Simulation summary

Crystal  Space group  Case  Method  Phonon thermal conductivity [W/(m K)]  Isotopically pure lattice thermal conductivity [W/(m K)]  Polycrystalline lattice thermal conductivity (100 nm grain size) [W/(m K)]  Phononic thermal diffusivity [mm²/s]  CV per unit volume [MJ/(m³ K)]  Specific-heat-weighted anharmonic phonon linewidth in percent of frequency
Ba2Se3  Cmc21, no. 36  300 K  r2SCAN+rVV10  0.68  0.68  0.61  0.55  1.24  5.9
HoVO4  I41/amd, no. 141  300 K  r2SCAN meta-GGA  8.1  8.1  5.5  3.5  2.35  2.1